Formula	System	Theory	Remark	Solute segregation energy, referenced to a substitutional site in bulk Mo (negative values favour segregation) [eV]
Au at the Σ17 (530)/[001] STGB of body-centered cubic Mo	substituting for Mo 1.9 Å from the boundary plane, one solute atom per 0.87 nm²	r²SCAN	this method missed its lab check	-1.04